{"formula": "LuSF", "sg": "Pnma", "xc": "DFT (r2SCAN)", "density [g cm⁻³]": 7.85, "cohesive energy of the solid [eV per atom]": 5.94, "experiment": "LuSF (hexagonal β, P63/mmc): density = 6.73 g/cm³ (X-ray density)"}